Q: What does PBEsol + Boltzmann transport with a constant mean free path give for Pd2Ca5 (space group C2/c, monoclinic) (relaxed using the r2SCAN functional, b the shortest axis and a the longest) (remark: the same calculation in r2SCAN missed its lab check)?
A: The apparent carrier density from the size of the mean Hall coefficient at 295 K is 2.26 ×10²² cm⁻³ and the Hall mobility at 295 K per nm of mean free path is 0.986 cm²/(V s).

Task: estimate the r2SCAN-D4//ωB97X-D3(BJ) result for gaseous RuF⁻ (quintet, anion of: ruthenium monofluoride) (remark: the triplet is spin-contaminated, so the true gap may differ much).
Answer: electronic energy of the triplet relative to the quintet 0.47 eV

Q: What does r2SCAN with semicore states give for an O atom (bonded to 2 In and 2 Ga at 1.89 to 2.27 Å) in In-Ga-Zn oxide (amorphous, 2:1:2 metal atomic ratio) (defect-free, melt-quenched sample 4) (remark: such values missed their lab check; a learned potential made the glass)?
A: The quadrupole coupling C_Q of ¹⁷O is -2.58 MHz.

Q: What does optB88-vdW//rev-vdW-DF2 give for MoCp2 adsorbed on Mo(110) (remark: the same calculation in rev-vdW-DF2 missed its lab check)?
A: The formation energy (against Mo(s), CH4(g) and H2(g)) is 8.41 eV.

Task: estimate the HSE result for interstitial H near the interface of Si3N4 on Si(001) (1.5 Å into the amorphous Si3N4 from interface 1, bonded to 1 N at charge +1, bonded to 1 Si at charge -1) (remark: one site in one model; shallow levels aren't counted).
Answer: stable charge with the Fermi level at the VBM of Si 1 e and stable charge with the Fermi level at the CBM of Si -1 e

Task: estimate the rev-vdW-DF2 result for a parallel bilayer of BN sliding from Ab Bc to Ab Ca stacking (at +2% biaxial strain, sites lettered from the bottom, anions in capitals) (remark: the same calculation in r2SCAN+rVV10 missed its lab check; sensitive to the choice of valence shells).
Answer: width of a shear domain wall (Frenkel-Kontorova model) 6.70 nm

Q: What does RPBE//rev-vdW-DF2 give for TaCl4 (space group C2/m) (remark: on a k-mesh that can miss the band edges)?
A: The calculated band gap is 1.1 eV.

Task: estimate the LDA result for wurtzite GaN doped with 50% Y on the cation sites (zero stress, single Ga24Y24N48 SQS, monodomain state) (remark: the same calculation in r2SCAN+rVV10 missed its lab check).
Answer: piezoelectric constant d33 42.2 pm/V, piezoelectric constant d31 -17.9 pm/V, piezoelectric constant d15 -3.6 pm/V and piezoelectric constant d33,f of a clamped film (along c) 16.43 pm/V

Task: estimate the ωB97M-V//r2SCAN+rVV10 with a CCSD(T) cluster correction result for the etch step (*Si)2SiF2 + H2O(g) → (*Si)SiF2(OH) + *SiH (H2O breaking the Si-Si back bond; once the site has reacted with 1 HF) on Si(100)-(2×1) slab fully H-capped at the dimers, one H per dimer atom (periodic surface cell, 1.18 nm² in area) (remark: r2SCAN+rVV10 missed its lab check on barriers).
Answer: activation barrier (from the adsorbed state) 1.49 eV, transition-state energy (relative to the separated reactants) 1.24 eV, reverse barrier 2.12 eV and overall barrier (largest rise from any state to a later one) 1.49 eV

Q: What does r2SCAN-D4//PBE0-D3(BJ) give for the gas-phase reaction [AlMe2Et]2 → 2 AlMe2Et?
A: The dissociation enthalpy at 298 K is 99.7 kJ/mol.

Q: What does RPBE ΔSCF on r2SCAN+rVV10 geometries give for an N atom (in H3N2; bonded to H and N, and to 2 Ru of the surface) of the adsorbed product of the step N2H4 → NHNH2* + H* (N2H4 dissociates at a bond to H) on Ru(0001)-(2×2) with 0.25 ML of O in hcp sites (surface concentration Γ = 0.99 nm⁻²) (remark: not checked against measurements; the product may have lower forms)?
A: The core-level N 1s binding-energy shift (relative to N bonded to 2 H and N in gaseous N2H4, after adding the adsorbate-free surface's work function) is -1.53 eV.

Q: What does r2SCAN+rVV10 give for one He atom in phosphosilicate glass with one P to eight Si (modelled as Si32P4O74) (remark: not checked against measurements; the glass is a bond-switching model)?
A: The solution energy at the lowest site (from the free gas, negative if bound, median over 5 cells) is -0.04 eV and the solution energy at the lowest site with zero-point energy (from the free gas, negative if bound, median over 5 cells) is -0.03 eV.

Task: estimate the r²SCAN result for an O atom (bonded to 3 In and 1 Ga; 3.14 Å from the defect) at an O vacancy (charge 0; the missing O was bonded to 3 In and 1 Zn; nearest metals In at 1.7 Å, In at 1.8 Å, In at 2.7 Å, Zn at 2.7 Å and In at 3.6 Å) in In-Ga-Zn oxide (amorphous, 5:1:3 metal atomic ratio) (remark: not checked against measurements; a learned potential made the glass; with the core hole its sign may differ).
Answer: initial-state O 1s binding-energy shift (relative to its element's mean in the defect-free film) 0.01 eV and initial-state O 1s binding-energy shift (relative to the same atom without the defect) 0.04 eV

Q: What does ωB97X-D3(BJ) give for the gas-phase reaction MoCl5 + SiH3OSiOSiH3 → Mo(SiCl(OSiH3)2)Cl4 (second reactant: a molecular model of a twofold Si, which is a silylene; surface modeled: silica) (remark: the new group bends back onto the metal, which a surface may not allow)?
A: The Mo-Cl distance (broken bond, in the product) is 2.78 Å, the Mo-Cl Mayer bond order (broken bond, in the product) is 0.34, the Mo-Si distance (new bond in the product) is 2.50 Å, the Mo-Si Mayer bond order (new bond in the product) is 0.85, the Si-Cl distance (new bond in the product) is 2.08 Å and the Si-Cl Mayer bond order (new bond in the product) is 0.97.

Task: estimate the HSE result for a Ge atom (bonded to 2 Si at 2.39 Å and 2 Ge at 2.44 Å; 8.4 Å into the Si0.75Ge0.25 from the interface) in a stack of nitrided SiO2 on Si0.75Ge0.25(110) strained to Si (remark: one small model of the interface).
Answer: intrinsic-atomic-orbital (IAO) charge of Ge (ground state) -0.04 e

Q: What does CCSD(T)//ωB97X-D3(BJ) give for the gas-phase dissociation GeMe(NMe2) → GeMe + NMe2 (remark: not checked against measurements)?
A: The bond dissociation energy at 0 K is 3.39 eV.